Simulation summary

crystal  space group  system  theory  remark  total spin magnetic moment of the cell [μB]  largest atomic spin magnetic moment [μB]
Lu3GaO6  #148  lead atom occupying a gallium lattice site (Pb_Ga) (site 2 of 2), 1 of 4 replaced  GGA-PBEsol  -  0.996  0.149
CaZnC2O6  R-3  B substituting for C, 1 in 8  PW91  -  0.992  0.181
Ba2ScTaO6  #123  chlorine atom occupying an oxygen lattice site (Cl_O) (next to 1 Ta), 1 of 24 replaced  HSE06+D3(BJ)-ATM  doubtful  0.500  0.106
ordered W0.5Mo0.5S1.5Se0.5  #160  neutral tungsten-on-selenium antisite defect (W_Se), 24 atoms per supercell  GGA-PBEsol  -  1.975  1.113